Computed values

DFT-r2SCAN run on AlNiCaSi2 (I-4m2, tetragonal) finished: average Bader volume of Ca = 12.8 Å^3, average Bader volume of Ni = 15.8 Å^3, average Bader volume of Al = 6.6 Å^3, average Bader volume of Si = 23.4 Å^3